Crystal; Case; Functional; Remark; Mean length of the bonds involved in the stretch [Å]
amorphous SiO2 with 4.1 OH per nm²; "band of the Si-O stretch of O bonded to Hf and Si (mixed with the bend of OH bonded to Si; motion of the slab's own bonds; the lower in wavenumber of 2 such; 2 modes per cell) at the reacting site after the step O-H* + O-Hf(NEtMe)3* → (O)2Hf(NEtMe)2* + HNEtMe (earlier: Hf(NEtMe)4 binds at O-H and loses NEtMe as HNEtMe), 1.5 nm² cell"; rev-vdW-DF2; "one small patch, and a learned potential made the glass; the product may have lower forms"; 1.623